According to DFT-PBEsol, LiTiNO (space group P-6m2) (remark: doubtful) has a mean electron mass of 0.72 electron masses.

According to SevenNet-0 (machine-learned potential), Au8MnCu3 (space group C2/m) has an elastic Debye temperature of 144.9 K.

At the r²SCAN+SOC level, Ta2NbPt (space group P4/mmm, #123) shows a volume of 17 Å³ per atom.

According to DFT-PBEsol, ScRu2Ga (space group Fm-3m) (on the lattice of ScCu2Ga) has an electron-phonon coupling constant λ of 0.790 and an electrons' mean free path at 300 K of 2.507 nm.

According to hybrid DFT (HSE06), Cd2ZnHgTe4 (space group Pm) has a volume of 34 Å³ per atom.

At the DFT (r2SCAN) level, ordered Cd0.75Zn0.25Te0.25S0.75 (space group Pmm2, #25) (remark: doubtful) shows a hole mass (harmonic mean over directions) of 0.308 m_e.

At the PBEsol+D4 level, ordered Cs0.5Li0.5H (space group R3m, #160) shows a hole mass (harmonic mean over directions) of 0.812 m_e.

At the RPA@r²SCAN level, NaH2N (space group Pmmn, #59) shows an energy of formation of -0.4 eV per atom. In experiments on NaH2N (Fddd), the formation enthalpy is -123.8 kJ/mol (298.15 K).

According to rVV10, BiP3O4F4 (space group P1, #1) has a bulk modulus of 22 GPa.

At the DFT (r2SCAN) level, Cs2CaCl2I2 (space group I4/mmm, #139) (+3% uniaxial strain along [100]) shows a static permittivity of 6.

At the DFT-PBEsol level, AgInGeTe3S (space group P1, #1) shows a volume of 30 Å³ per atom.

At the optB88-vdW level, 3R-NbS2 (+1.5% shear strain between [11-20] and [1-100]) shows a density of states within about 0.2 eV of the Fermi level of 0.973 states/eV per atom, a mean Fermi velocity of 2.129 10⁵ m/s, an energy relative to the unstrained cell of 0.749 meV/atom and a shear stress of 0.810 GPa.

At the DFT (LDA) level, Li2HgSiS2Se2 (space group Fmm2) (remark: doubtful) shows a hole mass (harmonic mean over directions) of 0.949 m_e.

According to DFT (LDA), RbIrS2 (space group R3m, #160) (on the lattice of CsIrS2) has a computed smallest direct gap of 1.249 eV.

According to rev-vdW-DF2+U, AlVO4 (space group P2/c, #13) has a computed smallest direct gap of 1.924 eV.

At the DFT (r2SCAN) level, Hf2NbAl (space group P4/mmm, #123) (on the lattice of Hf2ZrAl) shows a resistivity times mean free path, ρλ (in the basal plane) of 15.33 10⁻¹⁶ Ω m² and a resistivity times mean free path, ρλ (along c) of 10.12 10⁻¹⁶ Ω m².